Simulation summary

Task: estimate the r2SCAN+rVV10 result for the (0001) facet of rhombohedral RbK2Ag3Sb2 [No. 166] (remark: may be polar).
Answer: surface energy 0.47 J/m2

Task: estimate the DFT (r2SCAN) result for the (10-10) facet of hexagonal CaIr3B2 [No. 191].
Answer: surface energy 2.18 J/m2